Computed values

## gaseous WCl5(OEt), name: pentachloro(ethoxo)tungsten
binary-encounter-Bethe (BEB) theory on Hartree-Fock orbitals with an ωB97M-V threshold results
remark: not checked against measurements; Hartree-Fock's electronic state may differ from DFT's
total electron-impact ionization cross section at 100 eV: 24.2 Å²
total electron-impact ionization cross section at 200 eV: 19.3 Å²
total electron-impact ionization cross section at 500 eV: 11.3 Å²
total electron-impact ionization cross section at 1000 eV: 6.86 Å²

## zinc blende Al0.67Sc0.33N with Zn on 6.25% of the cation sites and compensating vacancies on 2.08% of the N sites, stress-free, one quasi-random Al29Sc16Zn3N47 cell
r2SCAN+rVV10 results
effective coordination of Al atoms: 4.0
mean Al bond length: 1.910 angstrom
effective coordination of Sc atoms: 3.9
mean Sc bond length: 2.066 angstrom
effective coordination of Zn atoms: 3.3
mean Zn bond length: 1.979 angstrom

## gas-phase dissociative electron attachment e⁻ + SiMe2(OSiMe3)2 → (CH3)3SiOSi(CH3)2OSi(CH2)(CH3)2⁻ + H, parent molecule: octamethyltrisiloxane
ωB97M-V//ωB97X-D3(BJ) results
remark: not checked against measurements
thermochemical threshold at 0 K: 2.91 eV

## wurtzite Zn0.67Mg0.33O alloyed with Sr at 8.33% of the cation sites, stress-free, one quasi-random Zn28Mg16Sr4O48 cell
r2SCAN+rVV10 results
mean Z*_⊥(Zn), perpendicular to c: 2.01 e
mean Z*_zz of Zn (z ∥ c): 2.05 e
mean Z*_⊥(Mg), perpendicular to c: 1.88 e
mean Z*_zz of Mg (z ∥ c): 1.97 e
mean Z*_⊥(Sr), perpendicular to c: 2.34 e
mean Z*_zz of Sr (z ∥ c): 2.39 e

## hafnon (hafnium(IV) silicate), point defect B_Si, charge +1, spin 1, about C2v symmetry
r2SCAN on HSE06 geometries results
remark: a lower, rearranged state exists
net unpaired spin on all boron atoms combined: -0.03 electrons
net unpaired spin on all hafnium atoms combined: -0.03 electrons
net unpaired spin on all oxygen atoms combined: 2.07 electrons
net unpaired spin on all silicon atoms combined: 0.00 electrons

## B2 rhodium aluminide in Pm-3m, #221
r2SCAN + SOC + Boltzmann transport results
remark: the same calculation in r2SCAN missed its lab check
electron mean free path λ at 295 K, from the ρλ product and the phonon-limited resistivity: 41.6 nm
current-weighted electron mean free path at 295 K: 59.7 nm

## the aqueous equilibrium [B(OH)4]⁻ + C6H6O2 ⇌ [B(C6H4O2)(OH)2]⁻ + 2 H2O, ligand, in any protonation state: catecholate
PBE0-D3(BJ)/SMD//B3LYP-D4 with 12 explicit outer waters results
remark: not checked against measurements, and ωB97M-V/SMD's mean absolute error on binding constants is 1.8 log units
decimal logarithm of the equilibrium constant K at 25 °C: 5.9

## HfO2:Sc (Pca2₁, 18.8% cation-site substitution, 4.69% of O sites vacant for charge balance), stress-free, one quasi-random Hf26Sc6O61 cell, single domain, axis 1 the long one and 3 along the polarization as counted from fluorite
DFT (PBEsol) results
remark: not checked against measurements; the polar phase is strongly distorted; a more distorted form of the stress-free polar phase is lower
piezoelectric coefficient e31: 0.82 C/m2
piezoelectric coefficient e32: -0.50 C/m2
piezoelectric coefficient e15: 0.13 C/m2
piezoelectric coefficient e24: 0.87 C/m2

## amorphous In-Ga-Zn-O (In:Ga:Zn = 1:3:6), O atom (bonded to 1 Ga and 3 Zn; to 1 Ga and 4 Zn without the defect; 2.71 Å from the defect) at interstitial H (charge -1; as H on metal; nearest metals Zn at 1.6 Å, Zn at 1.7 Å, Ga at 2.3 Å, Zn at 2.9 Å and Zn at 3.0 Å)
DFT (r2SCAN) results
remark: such values missed their lab check; a learned potential made the glass; usually not the lowest form at this charge
¹⁷O quadrupole coupling C_Q (eQV_zz/h): -3.40 MHz
EFG tensor asymmetry: 0.35

## transition state of the gas-phase silylation RuCp2 + SiH4 → Ru(SiH3)Cp + CpH, singlet path, step 2 of 2
ωB97X-D3(BJ) results
length of the Ru–C bond that is cleaved in the reaction: 2.05 angstrom
Mayer bond order of the Ru–C bond broken in the reaction: 1.67
length of the H–Si bond that is cleaved in the reaction: 2.35 angstrom
Mayer bond order of the H–Si bond broken in the reaction: 0.13
Ru–Si separation for the bond created by the reaction: 2.36 angstrom
Mayer bond order (MBO) of the Ru–Si bond created during the reaction: 0.83

## clean (0001) surface of ruthenium, reaction Hf(MeCp)2Me(OMe) → Hf(MeCp)2(OMe)* + Me* (Hf(MeCp)2Me(OMe) = methoxo(methyl)bis(methylcyclopentadienyl)hafnium) at a full inhibitor layer of butanal (bound by butanal → C4H7O* + ½ H2; 3.8 per nm²), 1.57 nm² cell, gas at 10 Pa
transition-state theory on rev-vdW-DF2//r2SCAN+rVV10 results
remark: not checked against measurements; with estimated vibrations
log10(k/s⁻¹) from the adsorbed state at 250 °C: -4.7

## Si-N cleavage reaction in silicon nitride wet etching by aqueous HF2⁻ (model cluster Si(NH2)2F-NHSiH3), 3 further explicit waters, etchant at 1 mol/L, associative path
ωB97M-V/SMD//B3LYP-D4 results
remark: this method missed its lab check; probably overstates the barrier, as another protonated group would leave first; another path, with a much lower barrier, may be taken instead; ωB97M-V's Si-N barriers are far below those from measured etch rates
activation free energy at 25 °C (largest rise from the reactants or any earlier minimum): 52.6 kJ/mol
log10(k_Eyring/s⁻¹) per bond at 25 °C with 1 mol/L etchant: 3.6

## intermetallic YNiGa2 in Cmcm, #63, r2SCAN structure, axes a < c < b
PBEsol + Boltzmann transport with a constant mean free path results
remark: the same calculation in r2SCAN missed its lab check; so anisotropic that a polycrystal's value can lie far from the mean
ordinary Hall effect (OHE) coefficient in a weak a-axis magnetic field at 295 K (negative for electrons): 0.204 ×10⁻¹⁰ m³/C
ordinary low-field Hall coefficient R_H for B ∥ b at 295 K (negative for electrons): 4.49 ×10⁻¹⁰ m³/C
ordinary Hall resistivity per unit field ρ_H/B at 295 K for weak B along c (negative for electron-like conduction): 2.68 ×10⁻¹⁰ m³/C
direction-averaged ordinary low-field Hall coefficient R_H at 295 K (negative for electrons): 2.46 ×10⁻¹⁰ m³/C

## surface of amorphous InGaZnO4, initially clean, with HF adsorbed at an areal density of 1.7 nm⁻², 1.16 nm² cell
r2SCAN+rVV10 results
remark: a rebuilt layer, which a real surface needn't reach; one patch of a glass that a learned potential made
mean Bader charge before modification of surface In bonded to 1 F of the added atoms: 1.92 e
average Bader charge on surface In atoms with 1 added F, after surface modification: 1.99 e
mean d(In–O) of intact back bonds, pre-modification, surface In receiving 1 added F: 2.092 angstrom
average backbond length to O after the modification for surface In bound to 1 of the added F (intact backbonds only): 2.129 angstrom

## amorphous In-Ga-Zn-O (In:Ga:Zn = 1:1:2), Zn atom (bonded to 4 O; 3.44 Å from the defect) at an O vacancy holding two H (charge 0; as two H on metals; the missing O was bonded to 3 In and 1 Zn; nearest metals In at 2.1 Å, Zn at 2.3 Å, In at 2.5 Å, In at 2.6 Å and Zn at 3.4 Å)
HSE06 on r2SCAN geometries results
remark: such values missed their lab check; a learned potential made the glass; includes a lasting rearrangement of the glass
C_Q (e²qQ/h) of ⁶⁷Zn: -17.1 MHz

## scandium trialuminide in Pm-3m, #221, freestanding 0.24 nm (111) film, 1 atomic layer, 300 K, current along [10-1]
PBEsol on rescaled r2SCAN geometries results
remark: not checked against measurements
ballistic conductance per width G/W at -0.2 eV relative to the Fermi level: 3.69 G₀/nm
ballistic conductance per width G/W at -0.1 eV relative to the Fermi level: 3.15 G₀/nm
ballistic conductance per width G/W at +0.1 eV relative to the Fermi level: 1.78 G₀/nm
ballistic conductance per width G/W at +0.2 eV relative to the Fermi level: 1.77 G₀/nm

## bare, unpassivated (110) NiAl, surface Al atom (bonded to 6 Ni and 2 Al, and to Cl of the adsorbate; 0.2 Å above the adsorbate-free surface's top heavy atom; one of 2 alike) beside intact adsorbed AlCl3, coverage 1.08 per nm²
RPBE ΔSCF on r2SCAN+rVV10 geometries results
remark: its lab check passed, but had no case like this
E_B(Al 2p3/2) − E_B(substrate Al 2p3/2): 0.44 eV

## SiH3CH2CHCH2 on the silicon-terminated PtSi(011) surface, Miller index referred to axes b < a < c
optB88-vdW//rev-vdW-DF2 results
remark: the same calculation in rev-vdW-DF2 missed its lab check
E_ads (negative if bound): -1.72 eV
energy of formation from CH4(g), SiH4(g) and H2(g): 1.28 eV

## one Mg atom on free-standing monolayer 1T-ZrS2 with one S vacancy in the upper face, where it lands from above
r2SCAN+rVV10 results
QTAIM charge of Mg: 1.01 e
closest Mg–S distance: 2.49 angstrom
closest Mg–Zr distance: 3.10 angstrom

## tetragonal (P42/nmc) phase of Hf0.5Zr0.5O2 doped with Ba on 6.25% of cation sites, with 3.12% of the O sites vacant for charge compensation, clamped to the polar phase's (001) plane at -2% biaxial strain, in its own lowest orientation, one quasi-random Hf15Zr15Ba2O62 cell
DFT (r2SCAN) results
remark: the same calculation in r2SCAN+rVV10 missed its lab check; the tetragonal cell is distorted, and is tetragonal only on average
direction-averaged clamped-strain static permittivity: 27.3
mechanically clamped static dielectric constant in the film's thickness direction, with the fourfold axis in that direction: 23.5
smallest principal static relative permittivity, strain-clamped: 23.0
middle principal static relative permittivity at fixed strain: 28.3
largest principal low-frequency dielectric constant, clamped (fixed strain): 30.5

## gas-phase dissociative electron attachment e⁻ + InH3(SMe2) → InH3⁻ + Me2S
B2GP-PLYP-D3(BJ)//ωB97X-D3(BJ) results
remark: not checked against measurements
thermochemical threshold at 0 K: 0.23 eV

## aqueous In-N scission with OH⁻ as the etching species (InCl2(H2O)-NH2 cluster for InN), 3 further explicit waters, etchant at 1 mol/L, hydrolysis
LC-ωPBE-D3(BJ)/SMD//B3LYP-D4 results
remark: this method missed its lab check; the metal has fewer neighbors than in many solids, so may react far more easily than its film; the metal may hold too few waters; ωB97M-V's barriers on metals are below measured ones
activation free energy at 25 °C (largest rise from the reactants or any earlier minimum): 42.3 kJ/mol
log10(k_Eyring/s⁻¹) per bond at 25 °C with 1 mol/L etchant: 5.4

## isolated slab with 5 metal-atom layers built from bulk P21/c ZrO2 in the (-111) orientation, with 3 H2O taken up on each face per 44 Å² cell
one-shot HSE06 on r2SCAN+rVV10 orbitals and geometries results
remark: the same calculation in r2SCAN+rVV10 missed its lab check
surface energy per unit area (mean of both faces, relative to the crystal and free H2O at 0 K): -0.1 J/m²
ΔE per adsorbed H2O with respect to the clean film (negative when adsorption is favored): -1.022 eV

## pair of neutral Al and Nb atoms in vacuum, lowest electronic state found, spin-unrestricted
scalar-relativistic r2SCAN results
net number of unpaired electrons at 1.1 Å: 2
net number of unpaired electrons at 1.2 Å: 2
net number of unpaired electrons at 1.3 Å: 2
net number of unpaired electrons at 1.4 Å: 2
net number of unpaired electrons at 1.5 Å: 2
net number of unpaired electrons at 1.6 Å: 2

## α-cristobalite SiO2(101) slab with single (Q3) silanols at a coverage of 4.9 nm⁻², S atom (in Cl2HMoOS; bonded to H and Mo; accepting an H bond from O) of the adsorbed product of the step O-MoOCl3* + H2S → O-MoOCl2(SH)* + HCl (earlier: MoOCl4 binds at O-H and loses Cl as HCl), coverage 0.61 per nm²
r2SCAN ΔSCF on r2SCAN+rVV10 geometries results
remark: not checked against measurements; the product may have lower forms
S 2p3/2 binding energy shift relative to S bonded to 2 H in gas-phase H2S: -1.82 eV
initial-state term of ΔE_B(S 2p3/2) relative to S attached to 2 H in H2S gas: 0.45 eV
S 2p3/2 final-state shift (screening part only) vs. S bonded to 2 H in H2S(g): -2.27 eV

## the reaction CH2NH2* → CH2NH* + H* on Si-terminated Mo3Si(110)
rev-vdW-DF2 results
remark: not checked against measurements
ΔE_r (each adsorbed species calculated separately): 0.37 eV

## zinc-blende GeSi, point defect Zr_Si, with the pure elements as reservoirs
rev-vdW-DF2 with HSE06 band edges results
remark: not checked against measurements
formation energy (E_F = E_g/2): 1.76 eV
energetically most favorable charge state, Fermi level halfway between VBM and CBM: 0.00 e

## lutetium iridium germanide (LuIrGe) in Pnma, #62, r2SCAN structure, axes b < a < c
DFT (PBEsol) results
specific Sharvin conductance, (001) plane: 0.218 ×10¹⁵ S/m²
specific Sharvin conductance, (100) plane: 0.197 ×10¹⁵ S/m²
specific Sharvin conductance, (010) plane: 0.259 ×10¹⁵ S/m²
specific Sharvin conductance, (110) plane: 0.244 ×10¹⁵ S/m²
specific Sharvin conductance, (101) plane: 0.220 ×10¹⁵ S/m²
specific Sharvin conductance, (011) plane: 0.268 ×10¹⁵ S/m²

## bare Cu(111), ordered monolayer of the phosphonic acid C8H19O3P (R-PO(OH)2 → RPO3* + H2, R = octyl), 5.21 molecules per nm², 2 per cell
rev-vdW-DF2 results
remark: not checked against measurements
φ (uncoated substrate): 5.07 eV

## nickel monosilicide in Pnma, #62, one B atom captured by the Si monovacancy, B next to 6 Ni and 2 Si, including the vacancy's formation, B taken from B2H6 with release of H2, removed Si referred to the pure element
r2SCAN+rVV10 on rescaled r2SCAN geometries results
remark: not checked against measurements
E_sol (no ZPE): 1.43 eV
E_sol incl. r2SCAN ZPE: 1.05 eV

## Si(110):H (1 H per top Si), etch step (*Si)(*SiH)2SiCl + HCl(g) → (*Si)(*SiH)SiCl2 + *SiH2 (HCl breaking the Si-Si chain bond), 1.25 nm² cell
HSE06-D3(BJ)//r2SCAN+rVV10 with a ωB97M-V cluster correction results
remark: r2SCAN+rVV10 missed its lab check on barriers
ΔE‡ relative to the adsorbed reactants: 2.18 eV
transition-state energy relative to the separated reactants: 1.99 eV
backward activation energy E_a,b: 1.24 eV

## one Na atom on a perfect, vacancy-free 1T-PtSe2 ML sheet (freestanding)
HSE06+rVV10 on r2SCAN+rVV10 geometries results
remark: the same calculation in r2SCAN+rVV10 missed its lab check
depth of the deepest binding site below the free-atom energy (positive if bound): 1.61 eV
relative energy of the permeation transition state (reference: isolated atom): 2.71 eV